Calculated properties

1. GeSb₂Se₄ (R3m, #160): r2SCAN+D4 formation energy -0.2 eV/atom
2. MoSe₃TeW (Cm, #8): HSE06 calculated band gap 1.2 eV
3. CuBSe2 (Pna21): r2SCAN+rVV10 formation energy -0.2 eV/atom
4. Rh₄Pd₂Pt intermetallic (R3̄m, #166), (0001) surface plane: PBEsol work function 5.1 eV